Computed values

- Sr2AuP [No. 166]: r2SCAN volume 32 Å³/atom
- Zr6RuIn2 [No. 189]: HSE06 energy of formation -0.4 eV/atom
- BSe [No. 164]: SG4 computed band gap 1.9 eV
- Nb2W3Al [R-3m]: r2SCAN resistivity from phonons at 300 K (in the basal plane) 19.71 μΩ cm, resistivity from phonons at 300 K (along c) 20.66 μΩ cm, electron-phonon coupling constant λ 0.323, electrons' mean free path at 300 K 6.940 nm